{"compound": "Sc2Co2Al", "space_group": "Immm, No. 71", "method": "PBEsol+SOC", "DOS near E_F (about ±0.2 eV) [states/eV per atom]": 0.822}
{"compound": "Sr2AuCd3", "space_group": "Imm2, No. 44", "method": "MS-PBEl", "DOS near E_F (about ±0.2 eV) [states/eV per atom]": 0.651}
{"compound": "Hf2CN", "space_group": "C2/m", "system": "at 3 GPa", "method": "WC", "DOS near E_F (about ±0.2 eV) [states/eV per atom]": 0.226}
{"compound": "TaTi3C2Al2", "space_group": "Pmm2, No. 25", "system": "lattice fixed to that of TaTi3C2Si2", "method": "r²SCAN", "DOS near E_F (about ±0.2 eV) [states/eV per atom]": 0.749}